{"compound": "Ga₃Al₄P₆Sb", "space_group": "R3m", "method": "PET-MAD-S 1.6 (machine-learned potential)", "remark": "without LO-TO splitting", "top optical phonon [cm-1]": 472}
{"compound": "Hf4Ga2S", "space_group": "C2/m", "method": "PET-OMat-S (machine-learned potential)", "remark": "without LO-TO splitting", "top optical phonon [cm-1]": 372}
{"compound": "Mn₃Cr₅", "space_group": "Im3̄m", "method": "PET-OMat-S (machine-learned potential)", "remark": "without LO-TO splitting", "top optical phonon [cm-1]": 307}
{"compound": "PbSnS₃", "space_group": "P4/mbm", "method": "MACE-MPA-0 (machine-learned potential)", "remark": "without LO-TO splitting", "top optical phonon [cm-1]": 285}
{"compound": "Fe2PdNi6", "space_group": "C2/m", "method": "EAM (force field)", "remark": "without LO-TO splitting", "top optical phonon [cm-1]": 286}
{"compound": "ZnHg4S2Se3", "space_group": "I-4m2", "method": "SevenNet-l3i5 (machine-learned potential)", "remark": "without LO-TO splitting", "top optical phonon [cm-1]": 242}
{"compound": "Pb₄Hf₃O₁₀", "space_group": "I4/mmm", "method": "MACE-MPA-0 (machine-learned potential)", "remark": "without LO-TO splitting", "top optical phonon [cm-1]": 724}
{"compound": "Ga₅AlSb₃As₃", "space_group": "P3m1", "method": "PET-OMAD-S (machine-learned potential)", "remark": "without LO-TO splitting", "top optical phonon [cm-1]": 330}